Calculated properties

1. SiO2(101) surface (α-cristobalite) bearing 4.9 OH/nm² as single silanols, reaction O-Co(iPr-amd)* + NH3 → O-Co(NH2)* + HiPr-amd (co-reactant's ligand exchange; following O-H* + Co(iPr-amd)2 → O-Co(iPr-amd)* + HiPr-amd; the grafted Co is bonded to one O and one OH of the surface; iPr-amd = N,N'-diisopropylacetamidinato), 1.63 nm² surface cell: HSE06-D3(BJ)//r²SCAN+rVV10 (remark: r2SCAN+rVV10 missed its lab check on barriers; a barrierless path may exist; the reference surface isn't in its lowest form; the reference surface relaxed to a lower form) activation barrier from the adsorbed state 0.72 eV, transition state energy with respect to the isolated reactants -0.26 eV, backward barrier from the adsorbed products 0.22 eV, overall reaction barrier, maximum energy rise from any state to a subsequent state, including product desorption 2.15 eV
2. amorphous Si3N4 terminated with 4.3 F atoms and 4.3 NH groups per nm², etch step (*N)2(*NH)SiF + CHF3(g) → (*N)2SiF2 + *NH(CHF2) (CHF3 breaking the Si-N back bond (to *NH)), Si center, neighbors before reaction F (1.59 Å), N (1.69 Å), N (1.80 Å) and N (1.84 Å), scission of the 1.69 Å bond, 1.16 nm² cell: r²SCAN+rVV10 (remark: this method missed its lab check on barriers; a state is metallic, and so sensitive to the k-mesh; a structure isn't fully relaxed; its edge-sharing tetrahedra may be unusually reactive; one patch of a glass that a learned potential made; one site of one small amorphous model; other bonds change too; the surface is metastable, as it has a lower form) energy barrier from the adsorbed reactants to the transition state 2.28 eV, barrier height relative to the separated reactants 1.92 eV, backward activation energy E_a,b 4.77 eV, overall activation energy (maximum energy increase from any state to any subsequent state) 2.28 eV
3. Ge(100)-(2×1), with one H on each dimer atom, etch step (*Ge)2(*GeH)GeBr + H2O(g) → (*Ge)2GeBr(OH) + *GeH2 (H2O breaking the Ge-Ge dimer bond), 1.28 nm² cell: HSE06-D3(BJ)//r²SCAN+rVV10 with a ωB97M-V cluster correction (remark: r2SCAN+rVV10 missed its lab check on barriers) energy barrier from the adsorbed reactants to the transition state 1.43 eV, barrier height relative to the separated reactants 1.18 eV, backward activation energy E_a,b 1.25 eV, overall activation energy (maximum energy increase from any state to any subsequent state) 1.43 eV
4. Si(110) with a full layer of H, one on each top Si atom, etch step (*Si)(*SiH)2SiI + I(g) → (*SiH)2SiI2 + *Si• (I• breaking the Si-Si back bond), 1.25 nm² surface cell: rev-vdW-DF2//r²SCAN+rVV10 (remark: r2SCAN+rVV10 missed its lab check on barriers; semilocal DFT tends to lower or remove radicals' barriers) intrinsic activation energy (relative to the adsorbed reactant) 0.64 eV, activation barrier in the reverse direction 0.44 eV
5. otherwise hydrogen-covered (110) surface of silicon, reaction SnH3* + H* → SnH2* + H2(g) (elimination from an adsorbed fragment; the group's H leaves with the other site's H) at two bonded surface atoms (Ge-SnH3 and Ge-H), 1.25 nm² supercell: HSE06-D3(BJ)//r²SCAN+rVV10 (remark: not checked against measurements) activation energy 1.56 eV